bare NiSi(010), in the setting Pnma, whose b is the shortest axis, C atom (in C8H13Pt; bonded to 3 H and Pt; C-Pt 2.06 Å) of reacted Pt(MeCp)Me3 (split into C8H13Pt (on Si) and CH3 (on Si)), coverage 0.89 per nm² | r2SCAN on r2SCAN+rVV10 geometries (remark: the thin slab distorts; the surface is metastable, as it has a lower form; other products may be lower) | net Bader charge of the carbon atom in the ground state: -0.17 e | Bader charge of C with the core hole (hole charge included): -1.07 e | increase in the adsorbate's Bader electron population with the core hole (an overestimate of the charge transfer): 0.50
wurtzite GaN (P63mc), interstitial H next to interstitial N, charge +1, C1 symmetry, local vibrational mode: the 6th highest of 7, in a phonon gap | r2SCAN | angle of the mode eigenvector to the crystallographic c axis at the defect's nitrogen atom: 56 °
a free-standing (101) film of 8 cation layers cut from polar orthorhombic (Pca21) HfO2, polar axis c, with 1 × (O²⁻ added on the positive face and O²⁻ taken off on the negative face) per 36 Å² cell | one-shot HSE06 on r2SCAN+rVV10 orbitals and geometries (remark: not checked against measurements) | parent-crystal ΔE vs. bulk monoclinic (P21/c): 71.9 meV per cation | ionisation potential shift relative to the clean slab (measured from the bulk valence band maximum, averaged over the two faces): -0.65 eV
non-crystalline SiO2 with 4.1 surface OH groups per square nanometer, reaction O-H* + HfCl4 → O-HfCl3* + HCl at a full inhibitor layer of butyl(dimethylamino)dimethylsilane (bound by SiMe2(nBu)(NMe2) + H* → SiC6H15* + C2H7N; 2.1 per nm²), less one molecule per cell,, cell footprint 1.45 nm² | r2SCAN+rVV10 (remark: one patch of a glass that a learned potential made; the slab has a lower form) | reacting H-Cl distance at the transition state: 1.43 Å | reacting Hf-O distance at the transition state: 2.04 Å | reacting O-H distance at the transition state: 1.39 Å | reacting Hf-Cl distance at the transition state: 2.74 Å
lithium cobalt germanide (LiCo6Ge6) (P6/mmm, no. 191), r2SCAN-relaxed structure | PBEsol + Boltzmann transport with a constant relaxation time (remark: the same calculation in r2SCAN missed its lab check on Hall coefficients for a constant mean free path; the mean Hall coefficient's sign depends on the scattering that is assumed; so anisotropic that a polycrystal's value can lie far from the mean) | ordinary Hall effect (OHE) coefficient in a weak a-axis magnetic field at 295 K (negative for electrons): -0.777 ×10⁻¹⁰ m³/C | low-field ordinary Hall coefficient R_H at 295 K for B ∥ c: -8.88 ×10⁻¹⁰ m³/C | direction-averaged initial slope dρ_H/dB of the ordinary Hall resistivity at 295 K (negative if electron-like): -3.48 ×10⁻¹⁰ m³/C
adsorbate-free Mo (110) facet, Si atom (in C2H6Si; bonded to 2 C, and to 3 Mo of the surface) of the adsorbed product of the step SiMe3* → SiMe2* + Me* (earlier: SiMe3(NMe2) dissociates at its bond to NMe2), surface coverage 0.89 nm⁻² | r2SCAN+rVV10 (remark: the product may have lower forms) | distance from Si to its nearest bonded C neighbour: 1.89 Å | longest Si–C bond length: 1.93 Å | distance from Si to the nearest surface Mo atom: 2.51 Å | maximum Si–Mo bond distance to the substrate: 2.68 Å | height above the topmost non-hydrogen atom of the adsorbate-free surface: 2.0 Å
fluorinated monoclinic ZrO2(-111), with 18.0 F per nm², etch step HBr(g) → Br (on 1 Zr) + H (on 1 O) (HBr splitting its H-Br bond, starting over Zr and O), computational cell spanning 1.33 nm² in the surface plane | r2SCAN+rVV10 (remark: the surface is metastable, as it has a lower form; charges from the smooth valence density) | total Bader charge of the gas-derived atoms at the transition state: 0.13 e
4H-SiC (P63mc), Os on Si's site, on the quasi-cubic site of Si, net spin 2 μB at charge +2 and 1 μB at charge +1 | HISS (remark: this method missed its lab check) | (+2/+1) double donor level above the valence band: 0.45 eV | (+2/+1) double donor level below the conduction band: 3.23 eV
amorphous InGaZnO4 (a-InGaZnO4), O atom (bonded to 2 Ga and 2 Zn; 2.73 Å from the defect) at interstitial H (charge +1; as a hydroxyl; nearest metals Zn at 2.3 Å, In at 2.5 Å, Zn at 2.6 Å, Ga at 2.6 Å and Zn at 2.8 Å) | LAK on r2SCAN geometries (remark: such values missed their lab check; a learned potential made the glass) | ¹⁷O quadrupolar coupling constant C_Q: -4.12 MHz
amorphous mixed oxide of indium, gallium and zinc in the atomic proportions 2:1:3, Zn atom (bonded to 4 O at 1.94 to 2.21 Å), defect-free, melt-quenched sample 1 | r2SCAN (remark: such values missed their lab check; a learned potential made the glass) | electric quadrupole interaction constant C_Q(⁶⁷Zn): 28.0 MHz | η_Q: 0.80
a-InZnO (In:Zn = 5:1), O atom (bonded to 1 In and 2 Zn; 3.39 Å from the defect) at an O vacancy (charge +2; the missing O was bonded to 1 In and 2 Zn; nearest metals In at 2.4 Å, Zn at 2.4 Å, Zn at 2.7 Å, In at 3.6 Å and In at 3.7 Å) | HSE06 on r2SCAN geometries (remark: such values missed their lab check; a learned potential made the glass) | ¹⁷O quadrupolar coupling constant C_Q: 3.13 MHz
one Ni atom on free-standing monolayer 1H-WSe2 with a vacancy of one W and three of its Se neighbours (cut from the upper face), where it lands from above | r2SCAN+rVV10 (remark: this method missed its lab check) | height above the mid-plane of the sheet: 0.19 Å